Simulation summary

At the HSE06 level, a (100) surface slab of Au<sub>2</sub>BaMgZn (about 9 Å thick) shows a WF of 3.33 eV.
According to HSE12s, a (100) slab of tetragonal Fe<sub>2</sub>LuSi<sub>2</sub> [I4/mmm] (5.8 Å film) (remark: doubtful) has a WF of 4.12 eV.
According to HSE06, the (11-20) surface of Sc2SbTe [R-3m] (6.2 Å film) has a WF of 3.66 eV.
At the PBEsol level, the (001) surface of Zr2TiRh3 [Immm] (7.3 Å film) shows a WF of 3.84 eV.
According to HSE06, a (11-20) surface slab of InNbS<sub>2</sub> (about 8 Å thick) has a WF of 4.06 eV.
At the PBEsol level, a (0001) slab of hcp Hf (12.5 Å film) shows a WF of 4.48 eV. Measurements on Hf (P63/mmc) find a work function of 3.53 eV (thermal work function, thermionic).
According to r2SCAN, the (010) surface of TiMoAl2 [Imm2] (6.3 Å film) has a WF of 4.37 eV.
At the vdW-DF3-opt2 level, the (110) surface of Y4AgZn [P4/mmm] (12.5 Å film) shows a WF of 3.35 eV.
At the r2SCAN+SOC level, a (11-20) slab of hexagonal B<sub>3</sub>Ir [P6<sub>3</sub>/mmc] (7.3 Å film) shows a WF of 5.35 eV.
According to r2SCAN, the (001) surface of TaNiGe [Pnma] (3.6 Å film) has a WF of 4.13 eV.
According to HISS, a (100) slab of tetragonal AuSb<sub>4</sub>Sn<sub>5</sub> [I4/mmm] (4.2 Å film) (remark: doubtful) has a WF of 4.65 eV.
According to HSE06, a (11-20) slab of rhombohedral C<sub>4</sub>Nb<sub>2</sub>TaW [R3m] (7.8 Å film) has a WF of 3.96 eV.
According to MVS, a (100) slab of η-AuSn<sub>4</sub> [Ccce] (13.1 Å film) has a WF of 4.39 eV.
At the PBEsol level, a (110) surface slab of ordered NbW<sub>0.5</sub>Mo<sub>0.5</sub> (about 9 Å thick, with Cu for the outermost Mo) shows a WF of 4.41 eV.
At the AM05 level, a (101) surface slab of Hf<sub>3</sub>InZn<sub>2</sub> (about 12 Å thick ({301} on the underlying tetragonal axes)) shows a WF of 3.53 eV.
At the HISS level, a (001) slab of orthorhombic Pd<sub>8</sub>PtSn<sub>2</sub> [Immm] (5.9 Å film) shows a WF of 4.87 eV.
At the r2SCAN level, a (100) surface slab of N<sub>3</sub>V<sub>4</sub> (about 8 Å thick) shows a WF of 3.41 eV.
According to LDA, a (11-20) slab of rhombohedral AlCTi<sub>2</sub> [R3m] (4.5 Å film) has a WF of 3.70 eV.
According to LDA, an atomically thin sheet of monoclinic FeNiSe<sub>4</sub> [C2/m] (2 layers) has a WF of 5.38 eV.
According to r2SCAN, the (001) surface of ScHfZr2 [Pnma] (12.8 Å film) has a WF of 3.18 eV.
According to r2SCAN+SOC, a (001) slab of orthorhombic N<sub>3</sub>NbZr<sub>3</sub> [Cmcm] (11.5 Å film) has a WF of 2.98 eV.
According to HSE06, the (100) surface of SrCuGa2Al [I-4m2] (10.5 Å film) has a WF of 3.72 eV.
At the r2SCAN level, a (110) slab of tetragonal AlMn<sub>2</sub>Mo [P4/mmm] (4.2 Å film) (remark: doubtful) shows a WF of 4.65 eV.
According to PBEsol, the (0001) surface of IrPt3Ni3 [R-3] (8.6 Å film) has a WF of 5.52 eV.